| Crystal | Case | Theory | Remark | Quadrupole coupling C_Q of ¹⁷O [MHz] |
|---|---|---|---|---|
| indium gallium oxide (amorphous, 2 In per 1 Ga) | O atom (bonded to 2 In and 1 Ga at 1.88 to 2.13 Å), no defects, quench #6 | LAK on r2SCAN geometries | such values missed their lab check; a learned potential made the glass | 3.45 |